ordered Sc0.125Al0.875N (space group Cm), Sb_Sc defect, an ordered alloy by r²SCAN → distance from the Sb atom to its nearest neighbour, N (charge -1) 2.08 Å, displacement of the Sb atom from the lattice site (charge -1) 0.26 Å
alpha-Al2O3 (space group R-3c), Vac_Al–Mg_Al complex, charge -1, spin 1/2, about C1 symmetry, nucleus: Al with 6 O at 1.76 to 2.08 Å, 1.92 Å from the atom with the most spin by DD-PBE0 on HSE06 geometries (remark: the ground state is unsure) → quadrupole coupling eQVzz/h of ²⁷Al -4.80 MHz, net spin on the atom (in its Voronoi cell) -0.006 electrons
Rh(111) (clean surface), O atom (bonded to H and O, and to Rh of the surface) of intact adsorbed H2O2, coverage 1.01 per nm² by RPBE ΔSCF on r2SCAN+rVV10 geometries (remark: not checked against measurements; at best metastable, as a reacted form is lower) → core-level O 1s binding-energy shift (relative to O bonded to H and O in gaseous H2O2, after adding the adsorbate-free surface's work function) -2.89 eV
gaseous PbOCl, name: chlorooxolead by ωB97X-D3(BJ) → Hirshfeld charge on the Pb atom 0.58 e, Hirshfeld charge on the O atom -0.30 e, Hirshfeld charge on the Cl atom -0.28 e, Hirshfeld spin population on the Pb atom 0.00, Hirshfeld spin population on the O atom 0.97, Hirshfeld spin population on the Cl atom 0.03
wurtzite InN (space group P63mc), Sn on In's site, charge +1, no free-carrier scattering, 1e20 defects/cm³, averaged over directions by PBEsol (partly with r2SCAN force constants) + T-matrix and Boltzmann transport (remark: the same calculation in r2SCAN missed its lab check on dopants that give free carriers; the defect's scattering is probably a little low; the host's gap nearly or wholly closes in this functional) → reduction of the lattice thermal conductivity at 300 K 16 %, added thermal resistivity at 300 K 1.7 m K/kW
XeF2/freestanding 1L-MoS2 with V_S in the top S plane at a concentration of 1 per 16 sites of that plane, coverage 0.72 per nm², reacted: split into Xe (unbound), F (on S) and F (on Mo), 2 Xe-F bonds opened by ωB97M-V//r2SCAN+rVV10 (remark: not checked against measurements; other products may be lower) → reactive adsorption energy from the gas (negative if exothermic) -3.65 eV
Ir(111) (clean surface), surface Ir atom (bonded to H and 9 Ir, and to Si of the adsorbate; 0.2 Å above the adsorbate-free surface's top heavy atom; one of 3 alike) beside reacted SiH3(NMe2) (split into C2H6NSi (on Ir) and 3 × H (on Ir)), coverage 0.98 per nm² by r2SCAN on r2SCAN+rVV10 geometries (remark: other products may be lower) → Bader charge of Ir (ground state) -0.43 e, Bader charge of Ir (with the core hole, counting its charge) -0.54 e, range of the initial-state Ir 4f7/2 shifts over the like atoms (highest less lowest) 0.23 eV
gaseous SnCl2(OH)2⁻, doublet, anion of: dichlorodihydroxotin by ωB97X-D3(BJ) → Sn-Cl distance (center to ligand) 2.514 Å, Sn-O distance (center to ligand) 1.994 Å, Cl-Sn-Cl angle 166 degrees, smallest Cl-Sn-O angle 93 degrees, largest Cl-Sn-O angle 96 degrees, O-Sn-O angle 106 degrees
gas-phase reaction TaO(NEtMe)3 → TaO(NEtMe)2 + NEtMe by PBE0-D3(BJ) (remark: not checked against measurements) → bond dissociation enthalpy at 298 K 368.9 kJ/mol, reaction entropy at 298 K and 1 bar 209 J/(mol K)
*CH2C(N)N → *CH2CN + *N on the Ni/Si-terminated NiSi(111) facet by harmonic transition-state theory on rev-vdW-DF2 (remark: this method missed its lab check on barriers) → log10 of the forward rate constant in s⁻¹ (200 °C) -0.5, log10 of the forward rate constant in s⁻¹ (300 °C) 2.1, log10 of the forward rate constant in s⁻¹ (400 °C) 3.9, log10 of the backward rate constant in s⁻¹ (300 °C, per site at unit coverages) 1.6
OH-terminated m-HfO2(-111) (terminal OH: 2.3 nm⁻², bridging OH: 2.3 nm⁻²), C atom (bonded to 3 H and C; one of 2 alike) of intact adsorbed tricarbonyl(2,3-dimethylbutadiene)ruthenium, coverage 0.76 per nm² by PBEsol ΔSCF on r2SCAN+rVV10 geometries (remark: not checked against measurements) → core-level C 1s binding-energy shift (relative to C bonded to 3 H and C in gaseous Ru(dmbd)(CO)3) -0.70 eV
shorted BaTiO3-based FeCAP (P4mm phase, (001) orientation) with Pt(001) electrodes, 13 cation planes thick, ending in BaO, fcc Pt strained to fit the film, abrupt single-domain model, planes counted from the interface that the polarization points away from by r2SCAN+rVV10 (remark: not checked against measurements) → density of states at the Fermi level in cation plane 13 0.019 per eV per cation
Mn at the (114)[1-10] Σ9 STGB of bcc Mo, 1.19 solute atoms per nm² by RPBE (remark: the same calculation in r2SCAN missed its lab check) → segregation energy from its most stable site in bulk Mo (negative if bound) (most stable site) -0.82 eV
Ge (space group Fd-3m), H_i at the core of the undissociated screw dislocation, Burgers vector 1/2⟨110⟩, line along ⟨110⟩, core structure: glide set, reconstructed with a double period, one defect per 16.1 Å of line by HSE06 on r2SCAN geometries (remark: the same calculation in r2SCAN missed its lab check in Si; an electronic state is unsure) → binding energy to the dislocation (positive if they attract, Fermi level 48% of the way up the gap, charge 0 at the core and +1 in the bulk) 0.84 eV, binding energy to the dislocation (positive if they attract, charge +1) 0.75 eV, binding energy to the dislocation (positive if they attract, charge -1) 1.03 eV
Pt2Si (space group I4/mmm), in tension along [110], other stresses relaxed by RPBE (remark: not checked against measurements) → engineering tensile strain at the peak stress 2.1 %
unmodified copper (111), ordered monolayer of the phosphonic acid C10H6F17O3P (R-PO(OH)2 → RPO3* + H2, R = 1H,1H,2H,2H-perfluorodecyl), 3.04 molecules per nm², 1 per cell by BEEF-vdW on rev-vdW-DF2 geometries (remark: not checked against measurements) → reaction energy per molecule (from the uncoated surface and the gas, negative if favourable) -1.07 eV, work function of the uncoated surface 4.98 eV
HfO2 + 3.12 at.% In + 3.12 at.% Ta (cation basis), orthorhombic Pbca, antipolar, stress-free, one quasi-random Hf30InTaO64 cell by r²SCAN (remark: not checked against measurements) → shortest edge of the pseudocubic cell 5.005 Å, middle edge of the pseudocubic cell 5.063 Å, longest edge of the pseudocubic cell 5.227 Å
β-Ga2O3, C_O defect, on the 4i site with 3 Ga neighbours at a mean 1.87 Å by HSE → distance from the C atom to its nearest neighbour, O (charge +4) 1.24 Å, displacement of the C atom from the lattice site (charge +4) 1.61 Å, distance from the C atom to its nearest neighbour, O (charge +2) 1.25 Å, displacement of the C atom from the lattice site (charge +2) 1.05 Å, distance from the C atom to its nearest neighbour, O (charge 0) 1.57 Å, displacement of the C atom from the lattice site (charge 0) 0.61 Å
CH2C(C)CH on Si-terminated tetragonal MoSi2(112) by rev-vdW-DF2 (remark: the surface itself rearranges) → shortest bond from adsorbate C to surface Si 1.87 Å, shortest bond from adsorbate C to surface Mo 2.29 Å, longest C-C bond length within the adsorbate 1.52 Å, C-H bond length within the adsorbate 1.10 Å
short-circuited Mo(110)/Hf0.5Zr0.5O2(001)/Mo(110) capacitor with a polar Pca2_1 film, 8 cation planes thick, ordered alloy, bcc Mo strained to fit the film, abrupt single-domain model, polarization counted from cubic fluorite, with 1 O removed for each outermost cation at its top interface, polarized away from the top interface by RPBE on r2SCAN+rVV10 geometries (remark: not checked against measurements; includes any change in the interface's reconstruction) → energy change from the stoichiometric interface (relative to O2 at 0 K, uncorrected) 3.70 eV per O removed
an isolated pair of neutral O and I atoms, lowest electronic state found, spin-unrestricted by scalar-relativistic r2SCAN → expectation value of S² (1.1 Å apart) 0.76, expectation value of S² (1.2 Å apart) 0.75, expectation value of S² (1.3 Å apart) 0.75, expectation value of S² (1.4 Å apart) 0.76, expectation value of S² (1.5 Å apart) 0.76, expectation value of S² (1.6 Å apart) 0.76
isolated neutral S–Tl diatomic system, lowest electronic state found, spin-unrestricted by scalar-relativistic r2SCAN → expectation value of S² (1.3 Å apart) 0.76, expectation value of S² (1.4 Å apart) 0.76, expectation value of S² (1.5 Å apart) 0.76, expectation value of S² (1.6 Å apart) 0.76, expectation value of S² (1.8 Å apart) 0.76, expectation value of S² (2 Å apart) 0.76
atomic O adsorbed on Al-terminated θ-CuAl2(001) by RPBE//rev-vdW-DF2 (remark: the same calculation in rev-vdW-DF2 missed its lab check) → formation energy (against H2O(g) and H2(g)) -1.74 eV
a shorted capacitor of polar (Pca21) Hf0.5Zr0.5O2 (001) between W(110) electrodes, 8 cation planes thick, ordered alloy, bcc W strained to fit the film, abrupt single-domain model, polarization counted from cubic fluorite, with 1/2 N added for each outermost cation at its top interface, polarized toward the top interface, planes counted from the interface that the polarization points away from by r2SCAN+rVV10 (remark: not checked against measurements) → density of states at the Fermi level in cation plane 7 0.0052 per eV per cation, density of states at the Fermi level in cation plane 8 0.099 per eV per cation